First-principles data

- Ba2TiSnO6 (space group Fm-3m), K substituting for Ba, 1 in 8: SCAN (remark: doubtful: it includes the strain energy of another functional's geometry) substitution energy 4.71 eV
- Ta4InSe4S4 (space group F-43m), (001) surface, 10.4 Å film: GGA-PBEsol density of states within about 0.2 eV of the Fermi level 0.317 states/eV per atom
- orthorhombic Ge1 Pb1 Si3 (space group Imm2, No. 44): LDA (remark: doubtful: it includes the strain energy of another functional's geometry) formation energy 0.22 eV per atom
- hexagonal Ge2 La1 Mn6 Sn4 (10-11) (space group P6/mmm, No. 191), 4.1 Å slab: GGA-PBEsol density of states within about 0.2 eV of the Fermi level 0.824 states/eV per atom, spin polarisation near the Fermi level -8.80 %, largest spin moment on one atom 3.325 μB
- tetragonal O1 Pb1 Sn1 Sr2 (space group P4/mmm, No. 123): LDA bulk modulus 58 GPa
- orthorhombic Ca1 Cu1 Sc1 Se3 (space group Cmcm, No. 63), Ni atom occupying a Cu lattice site, 1 of 6 replaced: HSE03 (remark: doubtful: the cell isn't fully relaxed) calculated widest gap near the Fermi level 1.253 eV, calculated gap between filled and empty levels 1.253 eV, net spin moment of the cell 1 μB, largest spin moment on one atom 0.936 μB
- zinc blende gallium(III) nitride, Sb atom occupying a Ga lattice site, 1 of 16 replaced: WC substitution energy 4.69 eV
- trigonal C2 Ta1 Zr1 (space group P3m1, No. 156), neutral Zr monovacancy (site 2 of 3), 36-atom cell, chemical potentials of the pure elements: GGA-PBEsol formation energy 7.91 eV
- Cs2AuBi (space group Cmcm), P substituting for Bi, 1 in 8: HSE (remark: doubtful: it includes the strain energy of another functional's geometry) substitution energy 0.13 eV
- trigonal Al1 Cu3 (11-20) (space group P3m1, No. 156), 6.6 Å slab: r2SCAN+D4 density of states within about 0.2 eV of the Fermi level 0.233 states/eV per atom
- rhombohedral Cr1 In2 O6 Sc1 (space group R3, No. 146): LDA+U magnetic moment 0.30 μB per atom
- Sn1 Sr2, (001) surface slab, ~10 Å thick, outermost Sr replaced by Ca: HSE ionization energy 2.97 eV